Simulation summary

TlPdPS4 (I4/mcm) by r²SCAN+rVV10 -> S quadrupolar coupling magnitude 24.2 MHz, highest NQR transition frequency for S 13.5 MHz
C9H9CuNO2S (P-1) by r²SCAN+rVV10 -> Cu quadrupolar coupling magnitude 27.6 MHz, highest NQR transition frequency for Cu 14.3 MHz, main component Vzz of the EFG tensor at S 16.5 ×10²¹ V/m², EFG asymmetry parameter η at the S site 0.25, S quadrupolar coupling magnitude 27.7 MHz, highest NQR transition frequency for S 14.0 MHz
CrH2Br6 (C2/c) by r²SCAN+U+rVV10 -> H quadrupolar coupling magnitude 0.120 MHz, highest NQR transition frequency for H 0.091 MHz
ScMoGa (Imma) by r2SCAN -> Mo quadrupolar coupling magnitude 3.74 MHz, highest NQR transition frequency for Mo 1.11 MHz, main component Vzz of the EFG tensor at Ga 12.4 ×10²¹ V/m², EFG asymmetry parameter η at the Ga site 0.56, Ga quadrupolar coupling magnitude 51.2 MHz, highest NQR transition frequency for Ga 26.9 MHz
Sc2BiSb (P6_3/mmc) by r²SCAN+rVV10 -> Bi quadrupolar coupling magnitude 48.2 MHz, highest NQR transition frequency for Bi 8.03 MHz, main component Vzz of the EFG tensor at Sb 1.88 ×10²¹ V/m², EFG asymmetry parameter η at the Sb site 0.00, Sb quadrupolar coupling magnitude 24.6 MHz, highest NQR transition frequency for Sb 7.39 MHz
Li4Ga3Si3O12Cl (P-43n) by r2SCAN -> O quadrupolar coupling magnitude 4.16 MHz, highest NQR transition frequency for O 1.12 MHz, main component Vzz of the EFG tensor at Cl 0.00 ×10²¹ V/m²
CrMnP (P-62m) by r2SCAN -> Mn quadrupolar coupling magnitude 32.0 MHz, highest NQR transition frequency for Mn 9.59 MHz
LaNiGa11 (C2/m) by r2SCAN -> Ni quadrupolar coupling magnitude 5.74 MHz, highest NQR transition frequency for Ni 2.99 MHz
Sc2CuGa2 (P4/mbm) by r2SCAN -> Cu quadrupolar coupling magnitude 3.19 MHz, highest NQR transition frequency for Cu 1.59 MHz, main component Vzz of the EFG tensor at Ga -7.39 ×10²¹ V/m², EFG asymmetry parameter η at the Ga site 0.03, Ga quadrupolar coupling magnitude 30.6 MHz, highest NQR transition frequency for Ga 15.3 MHz
LiCuSe (Pnma) by r2SCAN -> Cu quadrupolar coupling magnitude 2.70 MHz, highest NQR transition frequency for Cu 1.36 MHz, main component Vzz of the EFG tensor at Se 11.8 ×10²¹ V/m², EFG asymmetry parameter η at the Se site 0.75
LiSbOS (Pca2_1) by r²SCAN+rVV10 -> Sb quadrupolar coupling magnitude 446 MHz, highest NQR transition frequency for Sb 129 MHz, main component Vzz of the EFG tensor at O 8.44 ×10²¹ V/m², EFG asymmetry parameter η at the O site 0.13, O quadrupolar coupling magnitude 5.22 MHz, highest NQR transition frequency for O 1.56 MHz
NaCuTiSeS2 (Cmcm) by r2SCAN -> Cu quadrupolar coupling magnitude 6.72 MHz, highest NQR transition frequency for Cu 3.83 MHz, main component Vzz of the EFG tensor at Ti 3.15 ×10²¹ V/m², EFG asymmetry parameter η at the Ti site 0.19, Ti quadrupolar coupling magnitude 18.8 MHz, highest NQR transition frequency for Ti 4.01 MHz
V(SO4)F3 (Pbcn) by r²SCAN+rVV10 -> S quadrupolar coupling magnitude 14.6 MHz, highest NQR transition frequency for S 7.68 MHz
BaYCuCoO5 (P4/nmm) by r²SCAN+U -> Co quadrupolar coupling magnitude 199 MHz, highest NQR transition frequency for Co 42.6 MHz
NiPdCl6 (P-31c) by r²SCAN+U+rVV10 -> Cl quadrupolar coupling magnitude 47.5 MHz, highest NQR transition frequency for Cl 25.1 MHz
Rb2MgIBr3 (Immm) by r²SCAN+rVV10 -> Mg quadrupolar coupling magnitude 2.83 MHz, highest NQR transition frequency for Mg 0.802 MHz, main component Vzz of the EFG tensor at I 22.7 ×10²¹ V/m², EFG asymmetry parameter η at the I site 0.11, I quadrupolar coupling magnitude 378 MHz, highest NQR transition frequency for I 113 MHz